HSE06-D3(BJ)//r2SCAN+rVV10 predicts that the reaction O-H* + HfCp2Cl2 → O-Hf(C5H5)2Cl* + HCl (first ligand exchange) on α-cristobalite SiO2(101) surface with a single-silanol density of 4.9 nm⁻² (periodic surface cell, 1.63 nm²) (remark: not checked against measurements) has an adsorption energy prior to reaction, negative for binding of -1.02 eV, a net reaction energy including product desorption, from separated reactants to separated products of -0.39 eV, a ΔE_rxn from the separated reactants to the separated products, at the most favourable site found of -0.63 eV, a product-complex energy relative to the separated reactants (products adsorbed, not yet desorbed) of -0.91 eV and a desorption energy of the volatile product of 0.53 eV.
rev-vdW-DF2//r2SCAN+rVV10 predicts that the reaction NH3(g) → NH2* + H* (dissociative adsorption) at the two atoms of the upper terrace's last dimer (bare Si and bare Si) on otherwise H-covered Si(001)-2×1 with rebonded SB steps (4.73 nm² cell) (remark: not checked against measurements) has an adsorption energy prior to reaction, negative for binding of -1.15 eV and an energy of reaction, from isolated reactants to product of -2.12 eV.